[rVV10] anti-CdI2-type Ti2O (P-3m1): density of states within about 0.2 eV of the Fermi level = 0.360 states/eV per atom, mean Fermi velocity = 3.809 10⁵ m/s
[DFT (PBEsol)] SrMgZn5 (I-4m2), using the SrMgAu5 cell parameters: density of states within about 0.2 eV of the Fermi level = 0.331 states/eV per atom
[DFT-LDA] CoPtCu (Imm2): density of states within about 0.2 eV of the Fermi level = 1.041 states/eV per atom, mean Fermi velocity = 2.880 10⁵ m/s, spin polarisation near the Fermi level = -67.15 %, largest spin moment on one atom = 1.642 μB
[DFT (PBEsol)] MgScGe2 (P4/mmm): density of states within about 0.2 eV of the Fermi level = 0.467 states/eV per atom, shear modulus (Hill average) = 28.90 GPa, Young's modulus (Hill average) = 77.00 GPa, elastic constant C11 = 96.71 GPa, elastic constant C12 = 67.94 GPa, elastic constant C13 = 53.58 GPa
[LAK] Sr3InO (Pm-3m), on the lattice of Ba3InO: density of states within about 0.2 eV of the Fermi level = 0.714 states/eV per atom
[HSE06 hybrid DFT] CaYPt2 (Amm2): density of states within about 0.2 eV of the Fermi level = 0.371 states/eV per atom, mean Fermi velocity = 5.849 10⁵ m/s
[DFT-LDA] Ir3In2Al (P4/mmm), (001) in-plane biaxial strain of +1.2%: density of states within about 0.2 eV of the Fermi level = 0.326 states/eV per atom
[vdW-DF-cx] CdNbCu4 (F-43m): density of states within about 0.2 eV of the Fermi level = 0.906 states/eV per atom
[r2SCAN meta-GGA] CaIrSn (P4/nmm), (001) in-plane biaxial strain of -1.5%: density of states within about 0.2 eV of the Fermi level = 0.483 states/eV per atom, energy relative to the unstrained cell = 5.824 meV/atom, mean in-plane stress, positive in tension = -2.712 GPa
[DFT (PBEsol)] Ta3NbW2Ag2 (Pmm2): density of states within about 0.2 eV of the Fermi level = 0.861 states/eV per atom, shear modulus (Hill average) = 64.40 GPa, Young's modulus (Hill average) = 174.6 GPa, Poisson's ratio (Hill average) = 0.356, longitudinal speed of sound in a polycrystal = 4.393 km/s, transverse speed of sound in a polycrystal = 2.078 km/s
[rVV10] Hf2SSeTe2 (Pm): density of states within about 0.2 eV of the Fermi level = 0.173 states/eV per atom, shear modulus (Hill average) = 19.91 GPa, Young's modulus (Hill average) = 49.39 GPa, Poisson's ratio (Hill average) = 0.240
[r2SCAN+SOC] CoAgTe4 (P2/m), at p = 1 GPa: density of states within about 0.2 eV of the Fermi level = 0.438 states/eV per atom